rhombohedral Ni3Se2, (0001)-oriented surface, 9.5 Å slab by v2-sregTM -> work function φ 5.26 eV
Hf2In5, (100) film, about 10 Å thick, with Zn for the outermost In by HSE12 -> work function φ 3.88 eV
Zn4Pt2Ba, (100)-oriented film, film thickness ~8 Å, plane indexed on the ordered lattice by r²SCAN -> work function φ 3.85 eV
Rh4NbHf5 (space group P4/mmm, tetragonal), (110)-oriented surface, 7.0 Å slab by PBEsol -> work function φ 4.21 eV
SnSr4P (space group P4/mmm, tetragonal), (101)-oriented surface, 13.1 Å slab by MS-B86bl -> work function φ 1.81 eV
NbHf3CN2 (space group I4mm, tetragonal), (100)-oriented surface, 11.2 Å slab by r²SCAN -> work function φ 3.04 eV
Al, (001)-oriented surface, 6.0 Å slab by LDA -> work function φ 4.54 eV; vs observed: work function 4.41 eV (fcc, (001) face)
WSe2, scandium substitutional on tungsten (Sc_W) in a sheet, with 25% scandium by PBEsol -> work function φ 5.31 eV
GaPdMg, (10-10)-oriented film, approximately 8 Å thick, indexed in the ordered unit cell, with In on the outermost Ga sites by BLYP -> work function φ 3.81 eV
HfPdCu (space group I4mm), (100) surface, 8.4 Å film by HSEsol -> work function φ 4.13 eV
ZnAgMn (space group P4/nmm, tetragonal), (110)-oriented surface, 5.9 Å slab by PBEsol -> work function φ 4.63 eV
WFr2OCl5 (space group I4mm, tetragonal), (100)-oriented surface, 10.7 Å slab by r²SCAN -> work function φ 4.48 eV
Zr2TiAl3 (space group P63/mmc), (10-10) surface, 9.3 Å film by PBEsol -> work function φ 3.95 eV
InCu3Au2 (space group P-62m, hexagonal), (10-10)-oriented surface, 17.0 Å slab by HSE06 -> work function φ 4.70 eV
IrZrP (space group P-62m, hexagonal), (10-10)-oriented surface, 22.1 Å slab by r2SCAN+SOC -> work function φ 3.25 eV
Cu2Pd3Mg (space group P-3m1, trigonal), (10-10)-oriented surface, 14.7 Å slab by r²SCAN -> work function φ 4.55 eV
Sn2Cu2Pd (space group P-6m2, hexagonal), (11-20)-oriented surface, 8.8 Å slab by optB88-vdW -> work function φ 4.54 eV
AlNiRuMn (space group F-43m, cubic), (110)-oriented surface, 8.2 Å slab by HSE06 -> work function φ 4.42 eV
Y2CuGa (space group P4/mmm), (110) surface, 7.3 Å film by PBEsol -> work function φ 3.45 eV
Mg2Zn3Ga4 (space group Fmmm), (110) surface, 6.6 Å film by HSE06 (remark: doubtful: the cells may differ in a second way, such as a distortion that only some of them made, so their differences needn't come from the stated change) -> work function φ 4.10 eV
Cu2AgNi (space group R3m, rhombohedral), (11-20)-oriented surface, 5.3 Å slab by HSE06 (remark: doubtful) -> work function φ 4.12 eV
WO2F2, niobium substitutional on tungsten (Nb_W) in a sheet, with 25% niobium by LDA -> work function φ 9.03 eV
CoPt3Ni2 (space group C2/m), (010) surface, 8.0 Å film by HSE06 -> work function φ 4.47 eV
TiZrN2 (space group I41/amd, tetragonal), (001)-oriented surface, 10.9 Å slab by PBEsol -> work function φ 2.52 eV